Relaxed structures from a DFT study of an O vacancy near the interface of amorphous HfO2 on monolayer MoS2

They can include metastable forms and reference structures, such as a clean host or a free molecule. Learned potentials proposed many of the starting structures, and made any amorphous part.

A periodic cell (H8Hf46Mo16O95S32, charge +1, net moment 1 μB), relaxed in r2SCAN+rVV10:
197
Lattice="12.6898 0 0 0 10.9897 0 0 0 19.6023" pbc="T T T"
S 1.366 1.361 1.545
S 4.51 1.366 1.545
S 7.683 1.362 1.502
S 10.889 1.371 1.534
S 6.096 4.106 1.521
S 9.301 4.094 1.512
S 12.481 4.097 1.526
S 10.887 6.842 1.481
S 1.371 6.853 1.52
S 7.685 6.858 1.497
S 2.957 9.62 1.533
S 6.101 9.615 1.546
S 9.291 9.622 1.51
S 12.489 9.614 1.492
S 2.938 4.102 1.565
S 4.502 6.874 1.558
Mo 9.284 5.943 3.042
Mo 10.894 8.681 3.03
Mo 2.938 0.447 3.112
Mo 12.465 0.434 3.084
Mo 6.11 0.452 3.091
Mo 9.278 0.456 3.062
Mo 1.356 3.186 3.115
Mo 4.53 3.193 3.107
Mo 7.699 3.197 3.059
Mo 10.883 3.203 3.088
Mo 2.941 5.94 3.106
Mo 6.114 5.944 3.074
Mo 12.468 5.939 3.066
Mo 1.367 8.685 3.07
Mo 4.529 8.697 3.105
Mo 7.696 8.685 3.061
S 7.699 1.375 4.63
S 10.85 1.357 4.636
S 6.133 4.118 4.635
S 9.28 4.126 4.621
S 12.456 4.131 4.647
S 1.352 6.859 4.644
S 7.711 6.86 4.614
S 10.86 6.857 4.587
S 9.302 9.581 4.574
S 12.465 9.575 4.604
S 1.331 1.342 4.657
S 4.531 1.361 4.666
S 2.954 4.112 4.676
S 4.543 6.856 4.652
S 2.934 9.594 4.658
S 6.132 9.605 4.654
H 9.005 10.113 6.699
H 11.259 7.45 6.953
O 2.5 2.055 7.22
H 9.002 3.396 7.156
O 12.048 2.582 7.343
O 11.886 10.681 7.26
H 6.29 5.415 7.431
O 12.13 7.528 7.362
O 9.137 10.79 7.373
Hf 10.704 1.205 7.556
O 1.587 4.778 7.604
O 6.693 6.291 7.564
O 3.638 6.633 7.627
O 5.331 3.876 7.806
O 4.306 9.809 7.826
O 8.94 2.805 7.928
O 1.899 9.798 7.959
Hf 3.1 0.533 8.315
O 5.181 1.09 8.278
Hf 1.034 2.867 8.321
Hf 3.593 4.738 8.258
O 11.011 4.997 8.347
Hf 12.651 9.308 8.384
O 7.56 8.981 8.491
Hf 0.097 5.835 8.555
Hf 3.245 8.236 8.625
Hf 6.59 2.586 8.669
Hf 5.972 10.208 8.871
O 1.286 7.528 9.048
O 7.514 0.659 9.305
O 1.05 1.128 9.286
Hf 7.197 7.05 9.257
O 9.101 6.426 9.417
O 10.7 8.844 9.408
Hf 9.097 10.065 9.423
O 10.455 0.718 9.459
O 2.977 3.208 9.575
O 7.489 4.372 9.579
Hf 9.612 4.398 9.61
O 5.286 8.102 9.579
O 0.574 4.267 9.889
O 3.692 5.564 10.149
O 3.167 0.185 10.326
O 0.428 9.732 10.347
O 5.954 2.525 10.542
O 12.196 6.561 10.451
O 11.113 3.186 10.598
O 3.035 8.303 10.76
O 5.786 10.572 10.809
Hf 10.207 7.363 10.919
O 8.433 8.527 10.858
O 8.559 2.621 11.073
O 6.491 6.22 11.084
Hf 0.87 7.971 11.144
Hf 1.184 0.543 11.177
Hf 4.615 6.983 11.287
Hf 10.317 1.553 11.358
Hf 2.953 4.005 11.424
O 10.254 5.354 11.38
O 8.921 10.889 11.399
Hf 7.112 1.056 11.453
Hf 6.847 4.156 11.563
Hf 12.195 4.678 11.618
Hf 4.027 10.194 11.872
O 1.503 5.41 11.975
O 1.802 2.322 12.1
O 11.59 8.291 12.137
O 12.065 0.742 12.18
O 4.883 4.253 12.282
O 5.202 8.606 12.497
O 2.062 10.257 12.506
Hf 8.224 9.273 12.763
O 8.207 4.684 13.032
O 9.301 7.463 13.037
O 1.444 7.892 13.024
O 4.526 0.625 13.081
O 6.858 2.434 13.063
O 3.72 6.574 13.11
O 7.168 10.889 13.228
O 9.935 1.728 13.362
O 12.306 3.554 13.361
O 12.184 6.094 13.633
O 2.801 4.061 13.692
Hf 1.792 6.09 13.972
Hf 1.337 2.7 14.129
Hf 11.115 7.832 14.06
Hf 11.52 0.605 14.226
O 6.005 5.982 14.159
Hf 8.548 3.01 14.287
Hf 4.975 7.757 14.335
Hf 4.661 4.482 14.443
Hf 8.034 6.291 14.386
O 7.153 8.323 14.397
Hf 1.526 9.452 14.364
O 12.116 9.618 14.434
Hf 5.901 0.892 14.466
O 1.292 0.562 14.6
O 3.49 9.129 14.814
O 4.781 2.513 15.132
O 9.974 6.103 15.116
Hf 11.556 4.745 15.21
O 0.947 4.597 15.327
O 1.285 7.562 15.348
O 12.416 2.051 15.449
O 3.449 5.892 15.447
O 7.517 1.81 15.55
O 7.756 4.527 15.484
O 10.128 3.29 15.573
O 10.224 0.507 15.681
O 9.896 8.693 15.739
O 5.652 10.292 15.655
O 2.258 2.583 16.09
O 11.945 6.58 16.355
O 5.197 7.801 16.367
O 7.836 6.927 16.453
O 5.269 4.52 16.585
Hf 7.047 8.894 16.578
O 1.585 9.718 16.595
Hf 1.256 0.775 16.743
Hf 3.865 9.544 16.826
O 8.064 10.545 17.025
Hf 11.19 2.159 17.12
Hf 4.227 2.495 17.087
Hf 10.118 7.129 17.052
O 11.829 4.149 17.226
Hf 0.786 7.763 17.227
Hf 10.234 10.204 17.224
O 12.057 0.186 17.337
O 3.31 0.548 17.269
Hf 1.225 4.012 17.302
Hf 7.196 5.065 17.319
Hf 3.797 6.048 17.427
Hf 7.711 1.547 17.512
O 1.598 5.96 17.813
O 3.01 7.958 17.773
O 11.557 8.516 17.842
O 5.766 1.575 17.916
O 3.232 4.042 18.02
O 9.712 1.212 18.149
O 0.547 2.246 18.057
O 7.845 3.43 18.117
O 5.62 9.461 18.125
O 9.151 5.685 18.206
O 8.906 8.553 18.16
O 5.666 6.091 18.491
H 5.796 10.322 18.534
H 9.545 4.935 18.667
H 5.842 6.829 19.087
H 8.83 8.47 19.118

A periodic cell (H8Hf46Mo16O95S32), relaxed in r2SCAN+rVV10:
197
Lattice="12.6898 0 0 0 10.9897 0 0 0 19.6023" pbc="T T T"
S 7.626 1.411 1.315
S 10.886 6.859 1.447
S 1.366 1.404 1.522
S 4.508 1.42 1.525
S 2.929 4.146 1.549
S 6.107 4.142 1.508
S 9.303 4.121 1.496
S 12.463 4.117 1.518
S 1.365 6.882 1.505
S 4.501 6.93 1.53
S 7.698 6.911 1.465
S 12.512 9.638 1.471
S 2.961 9.666 1.508
S 6.115 9.682 1.523
S 9.324 9.701 1.498
S 10.862 1.373 1.553
Mo 9.085 0.611 3.034
Mo 7.694 3.143 3.03
Mo 6.125 6.008 3.041
Mo 9.276 5.992 3.022
Mo 7.711 8.738 3.024
Mo 10.949 8.68 3.005
Mo 12.506 0.437 3.064
Mo 2.932 0.491 3.087
Mo 6.165 0.551 3.056
Mo 1.35 3.225 3.103
Mo 4.525 3.245 3.083
Mo 10.873 3.226 3.084
Mo 2.945 5.982 3.084
Mo 12.456 5.966 3.051
Mo 1.381 8.717 3.051
Mo 4.529 8.756 3.075
S 9.321 9.673 4.507
S 10.817 1.349 4.623
S 1.334 1.381 4.638
S 4.54 1.41 4.63
S 6.149 4.162 4.591
S 9.258 4.152 4.605
S 12.442 4.157 4.636
S 1.356 6.889 4.621
S 4.555 6.912 4.616
S 7.714 6.924 4.583
S 10.855 6.885 4.585
S 2.949 9.64 4.636
S 12.487 9.599 4.586
S 6.149 9.669 4.614
S 7.637 1.45 4.743
S 2.96 4.159 4.662
H 8.929 10.145 6.625
H 11.465 7.407 6.773
H 8.93 3.357 7.149
O 2.504 1.96 7.243
H 6.33 5.364 7.314
O 11.964 10.66 7.346
Hf 10.735 1.168 7.443
O 12.087 2.544 7.433
O 12.203 7.476 7.401
O 9.172 10.736 7.353
O 6.653 6.244 7.561
O 3.64 6.6 7.572
O 1.579 4.705 7.652
O 5.347 3.799 7.789
O 4.33 9.703 7.877
O 8.914 2.82 7.963
O 1.927 9.695 8.04
Hf 3.62 4.709 8.158
Hf 3.123 0.431 8.317
O 5.172 1.012 8.341
Hf 1.093 2.79 8.351
O 11.072 4.899 8.426
O 7.508 8.974 8.412
Hf 12.674 9.255 8.445
Hf 0.106 5.794 8.559
Hf 6.588 2.533 8.681
Hf 3.281 8.129 8.691
Hf 5.969 10.143 8.934
O 1.328 7.431 9.131
Hf 7.197 7.03 9.218
O 7.488 0.622 9.312
O 10.43 0.743 9.389
O 1.19 1.064 9.366
O 9.103 6.373 9.37
O 10.688 8.843 9.438
Hf 9.084 10.08 9.366
O 3.047 3.189 9.53
O 7.449 4.344 9.613
Hf 9.585 4.354 9.623
O 5.283 8.007 9.643
O 3.614 5.6 10.046
O 0.742 4.207 10.066
O 3.332 0.059 10.34
O 12.116 6.526 10.413
O 0.488 9.649 10.427
O 5.978 2.46 10.584
O 11.122 3.202 10.635
O 8.31 8.473 10.72
Hf 10.113 7.396 10.903
O 3.08 8.222 10.882
O 6.081 10.291 10.984
O 8.588 2.596 11.056
O 6.572 6.232 11.121
Hf 1.222 0.468 11.246
Hf 0.866 7.826 11.185
Hf 10.34 1.501 11.312
Hf 2.697 4.046 11.277
Hf 4.618 6.768 11.334
O 10.181 5.379 11.421
O 8.949 10.855 11.354
Hf 7.193 1.046 11.492
Hf 6.821 4.142 11.572
Hf 12.112 4.717 11.647
Hf 4.061 10.061 11.877
O 1.411 5.622 11.963
O 1.815 2.3 12.114
O 11.527 8.229 12.125
O 12.09 0.723 12.16
O 4.812 4.437 12.158
O 5.391 8.472 12.531
Hf 7.441 9.057 12.512
O 2.184 10.306 12.603
O 4.727 0.503 13.009
O 9.12 7.692 13.023
O 6.876 2.418 13.086
O 8.18 4.677 13.052
O 3.641 6.656 13.128
O 1.372 7.976 13.08
O 9.969 1.768 13.331
O 7.325 10.836 13.313
O 12.325 3.606 13.366
O 2.728 4.149 13.617
O 12.15 6.144 13.695
Hf 1.734 6.154 14
Hf 11.015 7.862 14.029
Hf 1.329 2.753 14.14
O 5.966 5.936 14.125
Hf 11.542 0.693 14.241
Hf 8.555 3.015 14.328
Hf 4.6 4.474 14.391
Hf 7.997 6.301 14.399
Hf 4.886 7.677 14.445
Hf 1.479 9.489 14.418
O 12.044 9.656 14.362
Hf 5.957 0.881 14.503
O 7.012 8.27 14.453
O 1.215 0.6 14.602
O 3.472 9.139 14.835
O 4.735 2.49 15.037
O 9.954 6.159 15.069
Hf 11.544 4.796 15.273
O 0.94 4.65 15.356
O 3.46 5.957 15.426
O 1.233 7.599 15.4
O 12.404 2.143 15.468
O 7.767 4.55 15.494
O 10.197 0.505 15.614
O 7.518 1.832 15.602
O 10.13 3.328 15.594
O 9.866 8.714 15.715
O 5.627 10.289 15.693
O 2.244 2.629 16.071
O 11.904 6.57 16.449
O 5.15 7.758 16.431
O 5.245 4.504 16.505
O 7.818 6.937 16.459
Hf 7.021 8.899 16.635
O 1.551 9.761 16.605
Hf 1.245 0.826 16.756
Hf 3.848 9.595 16.861
Hf 4.221 2.563 17.039
O 8.037 10.564 16.997
Hf 10.079 7.18 17.073
O 3.289 0.582 17.237
Hf 11.185 2.203 17.155
Hf 10.203 10.246 17.195
O 12.037 0.236 17.28
Hf 1.22 4.051 17.335
O 11.826 4.173 17.27
Hf 7.192 5.059 17.333
Hf 0.752 7.799 17.282
Hf 3.784 6.107 17.442
Hf 7.667 1.534 17.615
O 1.592 5.997 17.82
O 2.962 8.005 17.778
O 11.516 8.586 17.817
O 5.709 1.636 17.873
O 3.227 4.091 17.989
O 9.708 1.207 18.111
O 0.553 2.269 18.065
O 7.862 3.429 18.093
O 5.596 9.406 18.143
O 9.134 5.688 18.172
O 8.866 8.589 18.16
O 5.638 6.012 18.48
H 9.514 5.033 18.774
H 5.785 10.034 18.856
H 8.841 8.652 19.131
H 5.776 6.515 19.296

A periodic cell (H8Hf46Mo16O95S32, charge +2), relaxed in r2SCAN+rVV10:
197
Lattice="12.6898 0 0 0 10.9897 0 0 0 19.6023" pbc="T T T"
S 1.402 1.39 1.54
S 4.545 1.396 1.541
S 7.716 1.39 1.493
S 10.925 1.399 1.527
S 6.13 4.131 1.519
S 9.338 4.122 1.507
S 12.518 4.125 1.525
S 1.407 6.88 1.521
S 7.72 6.883 1.49
S 10.924 6.867 1.477
S 2.99 9.649 1.53
S 6.135 9.644 1.538
S 9.327 9.647 1.498
S 12.527 9.638 1.486
S 2.974 4.131 1.566
S 4.535 6.906 1.558
Mo 9.319 5.97 3.038
Mo 10.929 8.708 3.022
Mo 2.973 0.476 3.107
Mo 6.145 0.48 3.084
Mo 9.311 0.482 3.051
Mo 12.5 0.46 3.075
Mo 1.391 3.214 3.114
Mo 4.567 3.22 3.105
Mo 7.735 3.224 3.053
Mo 10.918 3.23 3.084
Mo 2.977 5.969 3.107
Mo 6.15 5.972 3.069
Mo 12.503 5.966 3.065
Mo 1.402 8.713 3.069
Mo 4.565 8.729 3.101
Mo 7.73 8.712 3.051
S 1.363 1.367 4.646
S 7.735 1.401 4.622
S 10.883 1.378 4.628
S 6.172 4.147 4.63
S 9.315 4.152 4.617
S 12.489 4.156 4.646
S 1.386 6.888 4.643
S 4.582 6.888 4.646
S 7.746 6.889 4.608
S 10.894 6.887 4.584
S 6.169 9.633 4.647
S 9.335 9.608 4.562
S 12.497 9.603 4.599
S 4.568 1.387 4.662
S 2.992 4.139 4.678
S 2.97 9.626 4.656
H 8.894 10.147 6.685
H 11.329 7.404 6.935
O 2.5 1.95 7.214
H 8.981 3.373 7.175
O 11.932 10.639 7.323
O 12.105 2.529 7.378
H 6.325 5.352 7.369
O 12.167 7.47 7.414
O 9.147 10.792 7.355
Hf 10.739 1.171 7.522
O 6.673 6.244 7.535
O 3.636 6.606 7.546
O 1.583 4.706 7.628
O 5.348 3.808 7.767
O 4.327 9.706 7.855
O 8.941 2.795 7.958
O 1.919 9.697 8.012
Hf 3.619 4.717 8.161
Hf 3.116 0.427 8.309
O 5.172 1.014 8.317
Hf 1.098 2.791 8.335
O 11.067 4.891 8.413
O 7.51 8.987 8.394
Hf 12.669 9.254 8.447
Hf 0.109 5.782 8.57
Hf 6.576 2.534 8.689
Hf 3.278 8.131 8.677
Hf 5.961 10.145 8.93
O 1.322 7.437 9.109
Hf 7.197 7.037 9.207
O 7.482 0.634 9.315
O 1.182 1.063 9.348
O 10.458 0.718 9.428
O 9.102 6.375 9.365
O 10.675 8.843 9.428
Hf 9.072 10.079 9.387
O 3.04 3.188 9.513
O 7.454 4.334 9.598
Hf 9.589 4.361 9.631
O 5.281 8.015 9.625
O 0.732 4.21 10.042
O 3.612 5.604 10.034
O 3.33 0.052 10.324
O 12.121 6.525 10.414
O 0.484 9.652 10.417
O 5.959 2.47 10.577
O 11.119 3.195 10.635
O 8.303 8.473 10.707
Hf 10.113 7.395 10.9
O 3.076 8.222 10.868
O 6.079 10.29 10.976
O 8.581 2.598 11.07
O 6.564 6.232 11.097
Hf 1.216 0.474 11.238
Hf 0.869 7.829 11.175
Hf 10.333 1.506 11.338
Hf 2.713 4.04 11.276
Hf 4.613 6.775 11.327
O 10.187 5.378 11.416
O 8.935 10.853 11.358
Hf 7.174 1.054 11.489
Hf 6.813 4.151 11.561
Hf 12.119 4.71 11.646
Hf 4.054 10.06 11.867
O 1.42 5.604 11.955
O 1.813 2.304 12.102
O 4.803 4.446 12.147
O 11.527 8.237 12.115
O 12.091 0.726 12.168
O 5.389 8.473 12.524
Hf 7.441 9.069 12.501
O 2.177 10.306 12.59
O 4.72 0.527 12.973
O 8.178 4.696 13.033
O 9.12 7.699 13.013
O 6.858 2.442 13.074
O 3.641 6.66 13.124
O 1.367 7.969 13.071
O 9.967 1.757 13.346
O 7.316 10.849 13.303
O 12.324 3.596 13.368
O 2.739 4.141 13.618
O 12.151 6.138 13.683
Hf 1.737 6.146 13.99
Hf 11.02 7.863 14.013
Hf 1.336 2.747 14.136
O 5.967 5.936 14.126
Hf 11.552 0.687 14.245
Hf 8.562 3.039 14.287
Hf 4.606 4.468 14.391
Hf 7.997 6.312 14.389
Hf 4.888 7.678 14.437
O 7.011 8.281 14.444
Hf 1.479 9.485 14.405
O 12.042 9.655 14.366
Hf 5.937 0.887 14.473
O 1.218 0.593 14.601
O 3.47 9.136 14.819
O 4.735 2.49 15.054
O 9.956 6.166 15.06
O 0.943 4.641 15.35
Hf 11.547 4.791 15.263
O 3.467 5.949 15.424
O 1.241 7.59 15.392
O 7.517 1.847 15.549
O 12.417 2.135 15.474
O 7.773 4.554 15.485
O 10.219 0.539 15.65
O 10.126 3.33 15.585
O 9.872 8.728 15.714
O 5.621 10.3 15.666
O 2.256 2.618 16.076
O 11.907 6.561 16.443
O 5.149 7.776 16.438
O 5.251 4.499 16.523
O 7.809 6.946 16.45
Hf 7.013 8.917 16.601
O 1.556 9.754 16.6
Hf 1.248 0.818 16.759
Hf 3.834 9.58 16.844
Hf 10.079 7.177 17.046
O 8.041 10.569 16.991
Hf 11.184 2.191 17.143
Hf 4.23 2.537 17.052
Hf 10.212 10.239 17.199
O 12.043 0.227 17.312
O 3.294 0.576 17.258
Hf 1.222 4.037 17.325
O 11.826 4.161 17.268
Hf 7.185 5.067 17.314
Hf 0.753 7.785 17.267
Hf 3.78 6.091 17.435
Hf 7.698 1.564 17.514
O 1.596 5.983 17.825
O 2.966 7.994 17.788
O 11.517 8.571 17.826
O 5.748 1.595 17.884
O 3.233 4.069 18.001
O 9.697 1.219 18.136
O 0.56 2.263 18.078
O 7.84 3.442 18.117
O 8.863 8.589 18.149
O 5.589 9.497 18.131
O 9.135 5.7 18.174
O 5.637 6.032 18.491
H 5.76 10.359 18.541
H 9.542 4.978 18.669
H 8.8 8.538 19.111
H 5.81 6.678 19.188

A periodic cell (H8Hf46Mo16O95S32), relaxed in r2SCAN+rVV10:
197
Lattice="12.6898 0 0 0 10.9897 0 0 0 19.6023" pbc="T T T"
S 12.682 9.677 1.361
S 1.468 1.444 1.54
S 7.799 1.427 1.476
S 11.011 1.447 1.51
S 4.629 1.458 1.538
S 9.432 4.141 1.477
S 6.218 4.171 1.522
S 12.603 4.178 1.52
S 1.488 6.927 1.51
S 7.797 6.917 1.486
S 10.981 6.944 1.492
S 3.088 9.71 1.514
S 6.225 9.711 1.52
S 9.407 9.675 1.474
S 3.074 4.193 1.558
S 4.619 6.963 1.553
Mo 12.558 0.406 3.036
Mo 9.393 0.519 3.03
Mo 7.841 3.266 3.046
Mo 9.363 5.951 3.031
Mo 7.783 8.746 3.034
Mo 1.483 8.775 3.043
Mo 11.129 8.864 2.991
Mo 3.058 0.53 3.088
Mo 6.226 0.525 3.076
Mo 1.491 3.297 3.109
Mo 4.65 3.275 3.107
Mo 11 3.281 3.08
Mo 3.059 6.021 3.1
Mo 6.228 6.014 3.065
Mo 12.583 6.02 3.05
Mo 4.667 8.794 3.089
S 10.958 6.986 4.53
S 9.428 9.631 4.531
S 1.412 1.404 4.595
S 7.832 1.438 4.611
S 10.958 1.415 4.631
S 6.264 4.188 4.625
S 9.406 4.171 4.635
S 12.571 4.215 4.633
S 1.462 6.948 4.619
S 4.664 6.947 4.637
S 7.825 6.931 4.591
S 3.058 9.684 4.633
S 6.261 9.689 4.643
S 4.647 1.438 4.652
S 3.086 4.204 4.688
S 12.642 9.638 4.66
H 8.911 10.155 6.621
H 11.52 7.397 6.686
O 2.486 1.954 7.242
H 8.912 3.361 7.151
H 6.31 5.363 7.297
O 9.124 10.76 7.348
O 12.063 2.544 7.439
O 12.19 7.462 7.392
O 11.911 10.66 7.363
Hf 10.699 1.183 7.456
O 1.552 4.699 7.649
O 6.63 6.238 7.561
O 3.618 6.594 7.561
O 5.324 3.787 7.781
O 4.303 9.691 7.875
O 8.883 2.81 7.957
O 1.898 9.683 8.033
Hf 3.594 4.701 8.139
Hf 3.093 0.417 8.309
O 5.146 1.002 8.334
Hf 1.075 2.783 8.349
O 11.039 4.889 8.432
O 7.48 8.971 8.409
Hf 12.644 9.244 8.429
Hf 0.076 5.786 8.554
Hf 6.555 2.526 8.687
Hf 3.253 8.116 8.687
Hf 5.938 10.135 8.935
O 1.304 7.415 9.133
Hf 7.167 7.028 9.216
O 7.457 0.618 9.317
O 10.394 0.744 9.394
O 1.167 1.055 9.361
O 9.069 6.362 9.374
O 10.655 8.836 9.433
Hf 9.055 10.077 9.362
O 3.023 3.185 9.522
O 7.42 4.328 9.614
Hf 9.556 4.348 9.63
O 5.253 7.999 9.642
O 3.584 5.594 10.034
O 0.715 4.196 10.064
O 3.306 0.043 10.333
O 12.088 6.518 10.41
O 0.457 9.639 10.416
O 5.943 2.451 10.585
O 11.092 3.194 10.64
O 8.279 8.466 10.716
Hf 10.083 7.389 10.899
O 3.05 8.212 10.882
O 6.051 10.281 10.984
O 8.557 2.587 11.064
O 6.541 6.223 11.117
Hf 1.191 0.456 11.242
Hf 0.837 7.819 11.18
Hf 10.312 1.492 11.317
Hf 2.667 4.036 11.269
Hf 4.585 6.753 11.331
O 10.155 5.373 11.422
O 8.92 10.845 11.353
Hf 7.162 1.037 11.49
Hf 6.785 4.134 11.57
Hf 12.086 4.709 11.647
Hf 4.027 10.042 11.869
O 1.383 5.61 11.961
O 1.787 2.287 12.109
O 11.496 8.221 12.122
O 12.061 0.71 12.162
O 4.776 4.432 12.15
O 5.361 8.458 12.529
Hf 7.409 9.046 12.508
O 2.15 10.291 12.598
O 4.686 0.488 13.005
O 8.151 4.67 13.044
O 9.089 7.681 13.02
O 6.837 2.413 13.082
O 3.609 6.646 13.127
O 1.338 7.961 13.08
O 9.942 1.756 13.334
O 7.292 10.826 13.309
O 12.298 3.594 13.363
O 2.7 4.134 13.617
O 12.121 6.129 13.695
Hf 1.703 6.14 13.999
Hf 10.984 7.848 14.024
Hf 1.301 2.737 14.138
O 5.936 5.92 14.122
Hf 11.514 0.675 14.245
Hf 8.53 3.013 14.308
Hf 4.571 4.457 14.393
Hf 7.965 6.291 14.398
Hf 4.856 7.663 14.441
Hf 1.449 9.473 14.418
O 12.014 9.639 14.364
Hf 5.915 0.862 14.492
O 6.98 8.258 14.451
O 1.183 0.583 14.605
O 3.441 9.123 14.834
O 4.702 2.471 15.04
O 9.925 6.143 15.065
Hf 11.516 4.778 15.273
O 0.912 4.632 15.357
O 3.432 5.939 15.424
O 1.204 7.583 15.403
O 12.372 2.132 15.465
O 7.735 4.535 15.49
O 10.165 0.491 15.614
O 7.489 1.821 15.574
O 10.095 3.314 15.592
O 9.833 8.697 15.71
O 5.594 10.277 15.691
O 2.215 2.608 16.073
O 5.119 7.744 16.429
O 5.217 4.483 16.501
O 11.875 6.548 16.453
O 7.784 6.918 16.455
Hf 6.987 8.88 16.633
O 1.525 9.744 16.607
Hf 1.217 0.807 16.761
Hf 3.816 9.574 16.863
Hf 4.195 2.537 17.043
O 8.006 10.544 16.984
Hf 10.05 7.162 17.064
O 3.265 0.565 17.242
Hf 11.156 2.183 17.155
Hf 10.174 10.226 17.194
O 12.006 0.218 17.273
Hf 1.189 4.03 17.337
O 11.796 4.152 17.27
Hf 7.163 5.041 17.333
Hf 0.722 7.782 17.288
Hf 3.752 6.084 17.44
Hf 7.651 1.525 17.556
O 1.564 5.977 17.818
O 2.934 7.982 17.777
O 11.48 8.571 17.805
O 5.701 1.614 17.872
O 3.198 4.065 17.986
O 9.672 1.187 18.109
O 0.52 2.248 18.066
O 7.833 3.41 18.094
O 5.564 9.39 18.145
O 9.105 5.674 18.168
O 8.828 8.572 18.151
O 5.605 5.987 18.477
H 9.493 5.017 18.764
H 5.758 10.039 18.838
H 8.792 8.586 19.121
H 5.712 6.464 19.316
